Calculated properties

amorphous InGaZnO4, Ga atom (neighbours O at 1.79, 1.82, 1.94 and 2.06 Å; nearest metal Ga at 2.90 Å; 2.28 Å from the defect) at an O vacancy (charge +2; the missing O was bonded to 2 Ga and 1 Zn; nearest metals Zn at 1.6 Å, Ga at 2.3 Å, Ga at 2.3 Å, Ga at 2.6 Å and Ga at 3.2 Å) | LAK ΔSCF on r2SCAN geometries (remark: not checked against measurements; a learned potential made the glass; without the cell's charged background, about 0.2 eV higher per unit of positive charge) | core-electron binding energy shift ΔCEBE of Ga 2p from the Ga mean in the defect-free film: 0.81 eV